DFT results

We ran DFT-r2SCAN on a pair made of a fluorine dopant on an oxygen site and a missing indium atom in cubic In2O3 (In site with 6 O ligands, mean bond length 2.19 Å, net spin moment 1 μB when the charge is -1 and 0 μB when it is -2) (remark: one charge is never the lowest (negative U); such values missed their lab check) and found that its relaxation energy (charge -1, from the geometry of charge -2) is 0.49 eV, its Huang Rhys factor (charge -1, from the geometry of charge -2) is 15, its effective phonon energy (charge -1, along the -1/-2 configuration coordinate) is 22 meV, its relaxation energy (charge -2, from the geometry of charge -1) is 0.88 eV, its Huang Rhys factor (charge -2, from the geometry of charge -1) is 25 and its effective phonon energy (charge -2, along the -1/-2 configuration coordinate) is 30 meV.
When a rhenium dopant on a tin site in cassiterite (SnO2) (charge +2, spin 1/2, about D2h symmetry, nucleus: Sn with 6 O at 2.04 to 2.14 Å, 3.22 Å from the atom with the most spin, mean of 2 alike) is calculated with r²SCAN on HSE06 geometries (remark: the isotropic part lacks core polarization), the isotropic ¹¹⁹Sn hyperfine coupling a is -1163 MHz and the axial ¹¹⁹Sn hyperfine coupling b (A∥ = a + 2b) is -21.9 MHz.